Ti diffusion along the (10-13)[1-210] symmetric tilt grain boundary in hcp Ru was studied in RPBE (remark: the same calculation in r2SCAN missed its lab check), where its activation energy including any defect formation (along [1-210]) equals 3.02 eV, its activation energy including any defect formation (along [30-3-2]) equals 4.51 eV, its activation energy in the easiest direction minus the bulk's equals -1.71 eV and its activation energy in the easiest direction minus the bulk's, plus the segregation energy equals -2.12 eV. Within r2SCAN meta-GGA, Al diffusion along the Σ17 (530)[001] symmetric tilt grain boundary in bcc Mo (remark: this method missed its lab check) is found to have an activation energy including any defect formation (along [001]) of 2.51 eV and an activation energy including any defect formation (along [3-50]) of 2.89 eV.